Computed values

Compound & Space group & Method & Result \\
\hline
VMn11Ga2Al2 & R-3m & r²SCAN & Drude plasma frequency 3.13 eV; rms electron group velocity at EF 3.01 ×10⁵ m/s; ρλ 17.1 ×10⁻¹⁶ Ω m²; ħω_p,min 2.87 eV; plasma frequency along the direction where it is highest 3.26 eV; figure of merit ρλ along the optimal transport axis 15.8 ×10⁻¹⁶ Ω m² \\
Fe6Zn2Al & C2/m & r²SCAN & Drude plasma frequency 5.31 eV; rms electron group velocity at EF 5.04 ×10⁵ m/s; ρλ 11.6 ×10⁻¹⁶ Ω m²; ħω_p,min 4.65 eV; plasma frequency along the direction where it is highest 5.79 eV; figure of merit ρλ along the optimal transport axis 10.7 ×10⁻¹⁶ Ω m² \\
Mg2HfPd9 & P4/mmm & r²SCAN & Drude plasma frequency 4.49 eV; rms electron group velocity at EF 3.79 ×10⁵ m/s; ρλ 11.4 ×10⁻¹⁶ Ω m²; ħω_p,min 3.80 eV; plasma frequency along the direction where it is highest 4.79 eV; figure of merit ρλ along the optimal transport axis 10.4 ×10⁻¹⁶ Ω m² \\
Ba12IrAg6 & R-3 & r²SCAN & Drude plasma frequency 1.43 eV; rms electron group velocity at EF 2.31 ×10⁵ m/s; ρλ 59.8 ×10⁻¹⁶ Ω m²; ħω_p,min 1.31 eV; plasma frequency along the direction where it is highest 1.64 eV; figure of merit ρλ along the optimal transport axis 47.4 ×10⁻¹⁶ Ω m² \\
MoCo2Ge3 & Pmc21 & r²SCAN & Drude plasma frequency 1.86 eV; rms electron group velocity at EF 2.30 ×10⁵ m/s; ρλ 35.5 ×10⁻¹⁶ Ω m²; ħω_p,min 0.50 eV; plasma frequency along the direction where it is highest 2.64 eV; figure of merit ρλ along the optimal transport axis 18.4 ×10⁻¹⁶ Ω m² \\
Ba2LaTeO6 & C2/m & r²SCAN & Drude plasma frequency 1.84 eV; rms electron group velocity at EF 2.84 ×10⁵ m/s; ρλ 43.1 ×10⁻¹⁶ Ω m²; ħω_p,min 1.84 eV; plasma frequency along the direction where it is highest 1.86 eV; figure of merit ρλ along the optimal transport axis 42.2 ×10⁻¹⁶ Ω m² \\
Zn2InGa4 & Immm & r²SCAN & Drude plasma frequency 8.70 eV; rms electron group velocity at EF 12.3 ×10⁵ m/s; ρλ 8.40 ×10⁻¹⁶ Ω m²; ħω_p,min 8.49 eV; plasma frequency along the direction where it is highest 9.08 eV; figure of merit ρλ along the optimal transport axis 7.88 ×10⁻¹⁶ Ω m² \\
Y2RuAg & P4/mmm & r²SCAN & Drude plasma frequency 5.20 eV; rms electron group velocity at EF 6.57 ×10⁵ m/s; ρλ 12.1 ×10⁻¹⁶ Ω m²; ħω_p,min 5.13 eV; plasma frequency along the direction where it is highest 5.24 eV; figure of merit ρλ along the optimal transport axis 11.6 ×10⁻¹⁶ Ω m² \\
YAlSi & P-6m2 & r²SCAN & Drude plasma frequency 2.13 eV; rms electron group velocity at EF 5.31 ×10⁵ m/s; ρλ 61.0 ×10⁻¹⁶ Ω m²; ħω_p,min 2.08 eV; plasma frequency along the direction where it is highest 2.15 eV; figure of merit ρλ along the optimal transport axis 60.7 ×10⁻¹⁶ Ω m² \\
LaNbB4 & P6/mmm & r²SCAN & Drude plasma frequency 4.29 eV; rms electron group velocity at EF 7.07 ×10⁵ m/s; ρλ 20.0 ×10⁻¹⁶ Ω m²; ħω_p,min 3.30 eV; plasma frequency along the direction where it is highest 4.71 eV; figure of merit ρλ along the optimal transport axis 17.0 ×10⁻¹⁶ Ω m² \\
U5Re3C8 & P4/mbm & r²SCAN & Drude plasma frequency 1.64 eV; rms electron group velocity at EF 1.54 ×10⁵ m/s; ρλ 30.3 ×10⁻¹⁶ Ω m²; ħω_p,min 1.48 eV; plasma frequency along the direction where it is highest 1.92 eV; figure of merit ρλ along the optimal transport axis 21.8 ×10⁻¹⁶ Ω m² \\
WMn3B4 & Pm & r²SCAN & Drude plasma frequency 2.72 eV; rms electron group velocity at EF 3.36 ×10⁵ m/s; ρλ 23.7 ×10⁻¹⁶ Ω m²; ħω_p,min 2.59 eV; plasma frequency along the direction where it is highest 2.89 eV; figure of merit ρλ along the optimal transport axis 20.7 ×10⁻¹⁶ Ω m² \\
Cs2MgU3O12 & R-3m & r²SCAN & Drude plasma frequency 1.08 eV; rms electron group velocity at EF 1.23 ×10⁵ m/s; ρλ 56.7 ×10⁻¹⁶ Ω m²; ħω_p,min 0.95 eV; plasma frequency along the direction where it is highest 1.32 eV; figure of merit ρλ along the optimal transport axis 39.3 ×10⁻¹⁶ Ω m² \\
MgAg6Au5 & C2/m & r²SCAN & Drude plasma frequency 7.06 eV; rms electron group velocity at EF 11.0 ×10⁵ m/s; ρλ 11.3 ×10⁻¹⁶ Ω m²; ħω_p,min 6.67 eV; plasma frequency along the direction where it is highest 7.59 eV; figure of merit ρλ along the optimal transport axis 10.0 ×10⁻¹⁶ Ω m² \\
LaCu3O4 & Pm-3n & r²SCAN+U & Drude plasma frequency 1.99 eV; rms electron group velocity at EF 2.75 ×10⁵ m/s; ρλ 36.8 ×10⁻¹⁶ Ω m²; spin polarization P of the electric current -100 % \\
Ni3TeSe & P21/m & r²SCAN & Drude plasma frequency 2.70 eV; rms electron group velocity at EF 2.80 ×10⁵ m/s; ρλ 20.6 ×10⁻¹⁶ Ω m²; ħω_p,min 2.25 eV; plasma frequency along the direction where it is highest 3.18 eV; figure of merit ρλ along the optimal transport axis 14.9 ×10⁻¹⁶ Ω m² \\
Rh2CoGa & P4/mmm & r²SCAN & Drude plasma frequency 4.44 eV; rms electron group velocity at EF 4.39 ×10⁵ m/s; ρλ 13.0 ×10⁻¹⁶ Ω m²; ħω_p,min 4.32 eV; plasma frequency along the direction where it is highest 4.68 eV; figure of merit ρλ along the optimal transport axis 12.0 ×10⁻¹⁶ Ω m² \\
Sc6BBi2 & Fm-3m & r²SCAN & Drude plasma frequency 2.06 eV; rms electron group velocity at EF 2.17 ×10⁵ m/s; ρλ 31.9 ×10⁻¹⁶ Ω m²; spin polarization P of the electric current -8 % \\
SrIrAl4 & Cmcm & r²SCAN & Drude plasma frequency 4.42 eV; rms electron group velocity at EF 6.16 ×10⁵ m/s; ρλ 16.5 ×10⁻¹⁶ Ω m²; ħω_p,min 3.35 eV; plasma frequency along the direction where it is highest 5.64 eV; figure of merit ρλ along the optimal transport axis 10.0 ×10⁻¹⁶ Ω m² \\
BaAuP & P63/mmc & r²SCAN+rVV10 & Drude plasma frequency 1.10 eV; rms electron group velocity at EF 3.90 ×10⁵ m/s; ρλ 167 ×10⁻¹⁶ Ω m²; ħω_p,min 0.69 eV; plasma frequency along the direction where it is highest 1.26 eV; figure of merit ρλ along the optimal transport axis 136 ×10⁻¹⁶ Ω m² \\
Ti2Pd8Au & C2/m & r²SCAN & Drude plasma frequency 3.46 eV; rms electron group velocity at EF 3.47 ×10⁵ m/s; ρλ 15.6 ×10⁻¹⁶ Ω m²; ħω_p,min 3.31 eV; plasma frequency along the direction where it is highest 3.54 eV; figure of merit ρλ along the optimal transport axis 13.9 ×10⁻¹⁶ Ω m² \\
BaAg2In3 & Cmcm & r²SCAN & Drude plasma frequency 2.66 eV; rms electron group velocity at EF 5.19 ×10⁵ m/s; ρλ 38.9 ×10⁻¹⁶ Ω m²; ħω_p,min 1.83 eV; plasma frequency along the direction where it is highest 3.02 eV; figure of merit ρλ along the optimal transport axis 31.4 ×10⁻¹⁶ Ω m² \\
Ni2RhIr & Pmm2 & r²SCAN & Drude plasma frequency 4.55 eV; rms electron group velocity at EF 2.97 ×10⁵ m/s; ρλ 7.85 ×10⁻¹⁶ Ω m²; ħω_p,min 3.99 eV; plasma frequency along the direction where it is highest 5.10 eV; figure of merit ρλ along the optimal transport axis 6.32 ×10⁻¹⁶ Ω m² \\
Mn3Ni4Ge4 & Immm & r²SCAN & Drude plasma frequency 3.69 eV; rms electron group velocity at EF 4.07 ×10⁵ m/s; ρλ 17.7 ×10⁻¹⁶ Ω m²; ħω_p,min 3.25 eV; plasma frequency along the direction where it is highest 4.19 eV; figure of merit ρλ along the optimal transport axis 15.1 ×10⁻¹⁶ Ω m² \\